We ran HSE06 on the Ca-La-Bi compound CaLaBi₆ (P4/mmm) and found that its density of states N(E) averaged over approximately EF ± 0.4 eV is 0.487 states/eV per atom.